First-principles data

CaIn$_{2}$I$_{4}$ (No. 12); DFT-PBEsol; mean In-site bond distance (CN = 8) 3.491 angstrom